Calculated properties

Crystal & Space group & System & Functional & Remark & Result \\
\hline
Ag1 Al3 Ti2(11-20) surface & P3m1 & thickness t = 5.8 Å & EAM (force field) & - & surface energy 1.2 J/m² \\
Mo3Al8 & C2/m & W substituting for Mo (11-fold site), 1 in 9 & r²SCAN+SOC & doubtful: the average over energy may be far from the value at the Fermi level itself, and can even change the other way & density of states within about 0.4 eV of the Fermi level 0.172 states/eV per atom \\
Cl3 Fr1 Tl2 & I4/mmm & neutral Cl-site vacancy (next to 1 Fr and 5 Tl), vs. pure elements, 30 atoms/cell & PBEsol & - & defect formation energy 3.2 eV \\
L12 Mn3Ge & Pm-3m & Cu substituting for Ge, 1 in 8 & r2SCAN & - & lattice constant a 3.794 Å; mean distance from the doped site to its 12 nearest neighbours 2.677 Å; change in volume per atom 0.985 % \\